Formula, Space group, System, Method, Remark, Result
rhombohedral BaTiO3, "R3m, no. 160", Ag atom occupying a Ti lattice site, DD-RSH-CAM, less sure for a partly filled d or f shell; a charge may not be stable, acceptor level (0/-) above E_v 1.09 eV; acceptor level (0/-) below E_c 4.10 eV
alpha-Al2O3, "R-3c, no. 167", "Cl–vacancy complex (Cl_{O}–V_{Al}), lowest-energy configuration for each charge state", DD-r²SCAN, the spin is unsure; not checked against measurements, "acceptor level (0/-) above E_v 2.47 eV; dε(0/-1)/dP, referenced to the VBM 8 meV/GPa; rate of change with pressure of E_C − E_T for the (0/-1) level 42 meV/GPa"
4H-SiC, -, "O–vacancy complex (O_{C}–V_{C}), first defect on the hexagonal (h) and second on the cubic (k) C site, net magnetic moment 1 μB when the charge is +3 and 0 μB when it is +2", HSE06 hybrid DFT, one charge is never the lowest (negative U); the pair isn't bound at some charges, triple donor level (3+/2+) above E_v 0.27 eV; triple donor level (3+/2+) below E_c 2.87 eV
α-quartz SiO2, -, "C–Cu complex (C_{O}–Cu_{i}), lowest-energy configuration for each charge state", DD-r²SCAN, the spin is unsure; not checked against measurements, "donor level (+/0) above E_v 5.04 eV; dε(+1/0)/dP, referenced to the VBM 56 meV/GPa; rate of change with pressure of E_C − E_T for the (+1/0) level 73 meV/GPa"
β-Si3N4, -, "Ti–H complex (Ti_{Si}–H_{i}), overall spin moment 1 μB when the defect charge is 0, 0 μB when it is -1, metastable arrangement when it is 0", HISS, this method missed its lab check, acceptor level (0/-) above E_v 2.84 eV; acceptor level (0/-) below E_c 3.78 eV
ordered Ge0.25Si0.75, "P-4m2, no. 115", "Ce atom occupying a Si lattice site, ordered alloy, host site 2g (neighbors: 2 × Si, 2 × Ge, ⟨d⟩ = 2.38 Å)", r²SCAN with HSE06 band edges, less sure for a partly filled d or f shell; a charge may not be stable; this method missed its lab check, donor level (+/0) above E_v 0.51 eV; donor level (+/0) below E_c 0.41 eV; acceptor level (0/-) above E_v 0.61 eV; acceptor level (0/-) below E_c 0.31 eV
cassiterite (SnO2), -, "Cr atom occupying a Sn lattice site, total spin moment of 2 μB in the 0 charge state and 3 μB in the -1 charge state", HSE06 hybrid DFT, -, acceptor level (0/-) above E_v 1.65 eV; acceptor level (0/-) below E_c 1.21 eV
rhombohedral YOF, R-3m, "vanadium (V, which isn't a vacancy) on Y's site", HSE06 hybrid DFT, less sure for a partly filled d or f shell; a charge may not be stable; the carriers may be the host's own; the host's gap may be too narrow; this method missed its lab check, triple acceptor level (2-/3-) above E_v 6.42 eV; triple acceptor level (2-/3-) below E_c 0.22 eV
quartz-type GeO2, -, Ag atom occupying a Ge lattice site, r²SCAN with HSE06 band edges, less sure for a partly filled d or f shell; the host's gap may be too narrow, acceptor level (0/-) above E_v 2.48 eV; acceptor level (0/-) below E_c 3.00 eV; double acceptor level (-/2-) above E_v 4.28 eV; double acceptor level (-/2-) below E_c 1.21 eV
ordered Ga0.5Al0.5Sb, "P-4m2, no. 115", "K atom occupying a Ga lattice site, ordered phase of the alloy", HSE06 hybrid DFT, "spin-orbit coupling matters here, and is left out; a charge may not be stable", acceptor level (0/-) above E_v 0.53 eV; acceptor level (0/-) below E_c 0.56 eV; double acceptor level (-/2-) above E_v 0.54 eV; double acceptor level (-/2-) below E_c 0.55 eV
zircon (ZrSiO4), -, Ru atom occupying a Si lattice site, r²SCAN with HSE06 band edges, less sure for a partly filled d or f shell; the host's gap may be too narrow, double donor level (2+/+) above E_v 1.64 eV; double donor level (2+/+) below E_c 4.81 eV; donor level (+/0) above E_v 2.64 eV; donor level (+/0) below E_c 3.81 eV; acceptor level (0/-) above E_v 3.82 eV; acceptor level (0/-) below E_c 2.62 eV
wurtzite GaN, P63mc, "Nb on Ga's site, in its lowest form at each charge", HSEsol, not checked against measurements, "double donor level (2+/+) above E_v 2.36 eV; dε(+2/+1)/dP, referenced to the VBM -3 meV/GPa; rate of change with pressure of E_C − E_T for the (+2/+1) level 40 meV/GPa"
B20 RuSi, -, interstitial Ar, HSE06 hybrid DFT, "an unsure finite-size correction; a lower state may be missing; spin-orbit coupling matters here, and is left out; the carriers may be the host's own; may be too deep; a less sure level; a level near a band edge may be too shallow; a charge may not be stable; this method missed its lab check", double donor level (2+/+) above E_v 0.26 eV; double donor level (2+/+) below E_c 0.48 eV; donor level (+/0) above E_v 0.31 eV; donor level (+/0) below E_c 0.43 eV
ordered In0.5Al0.5P, "P-4m2, no. 115", W atom occupying an In lattice site, G0W0 from r²SCAN + r²SCAN relaxation energies, "spin-orbit coupling matters here, and is left out; less sure for a partly filled d or f shell; not converged with the cell's size; not checked against measurements", acceptor level (0/-) above E_v 2.05 eV
an extra Ni atom in densified amorphous SiO2, -, mean over cells' lowest sites, r2SCAN meta-GGA, not checked against measurements; the glass is a bond-switching model; charge or spin leaves the guest in some cells; an electronic state is unsure; inside a band, triple donor level (3+/2+) above E_v -1.17 eV
zinc-blende GaP, "F-43m, no. 216", "S–H complex (S_{P}–H_{i}), lowest-energy configuration for each charge state", DD-r²SCAN, the pair may not be bound; not checked against measurements, "transition level (2+/0) above E_v 0.62 eV; dε(+2/0)/dP, referenced to the VBM -26 meV/GPa; rate of change with pressure of E_C − E_T for the (+2/0) level 8 meV/GPa"
C, Fd-3m, "vacancy of C next to interstitial H, net spin 1 μB at charge 0 and 2 μB at charge -1", HSE06 hybrid DFT, may be a broken-symmetry spin state, acceptor level (0/-) above E_v 2.36 eV; acceptor level (0/-) below E_c 2.93 eV
Al2SbAs, P-4m2, "interstitial Ar, an ordered alloy", HSE06 hybrid DFT, "the carriers may be the host's own; a charge may not be stable; a lower state may be missing; spin-orbit coupling matters here, and is left out; this method missed its lab check", transition level (2+/0) above E_v 0.03 eV; transition level (2+/0) below E_c 1.31 eV
ordered Mg0.75Cd0.25Te, "P-43m, no. 215", "Si atom occupying a Cd lattice site, ordered phase of the alloy", r²SCAN+rVV10 with HSE06 band edges, "spin-orbit coupling matters here, and is left out; the host's gap may be too narrow", double donor level (2+/+) above E_v 1.12 eV; double donor level (2+/+) below E_c 1.63 eV; donor level (+/0) above E_v 1.48 eV; donor level (+/0) below E_c 1.28 eV
rhombohedral LiNbO3, "R3c, no. 161", Cu atom occupying a Nb lattice site, DD-RSH-CAM, less sure for a partly filled d or f shell; this method missed its lab check, transition level (3+/+) above E_v 2.15 eV; transition level (3+/+) below E_c 4.04 eV; donor level (+/0) above E_v 2.51 eV; donor level (+/0) below E_c 3.68 eV; transition level (0/3-) above E_v 2.63 eV; transition level (0/3-) below E_c 3.56 eV
2H-MoSe2, -, Cu atom occupying a Mo lattice site, HSE06 hybrid DFT, less sure for a partly filled d or f shell; this method missed its lab check, acceptor level (0/-) above E_v 0.48 eV; acceptor level (0/-) below E_c 0.94 eV; double acceptor level (-/2-) above E_v 1.05 eV; double acceptor level (-/2-) below E_c 0.37 eV
α-AlF3, -, Br atom occupying a F lattice site, r²SCAN with HSE06 band edges, the host's gap may be too narrow, donor level (+/0) above E_v 3.33 eV; donor level (+/0) below E_c 7.18 eV
bixbyite In2O3, Ia-3, "Zn on In's site next to a vacancy of In, on the In site with 6 O neighbours at a mean 2.18 Å and the In site with 6 O neighbours at a mean 2.19 Å, net spin 0 μB at charge -2 and 1 μB at charge -3, in a metastable form at charge -2", HISS, one charge is never the lowest (negative U); the pair isn't bound at some charges; this method missed its lab check, triple acceptor level (2-/3-) above E_v 2.88 eV; triple acceptor level (2-/3-) below E_c 0.66 eV
wurtzite AlN, -, "Hf–vacancy complex (Hf_{Al}–V_{N}), total spin moment of 1 μB in the +1 charge state and 2 μB in the 0 charge state", r2SCAN meta-GGA, this method missed its lab check, donor level (+/0) above E_v 2.75 eV; donor level (+/0) below E_c 2.16 eV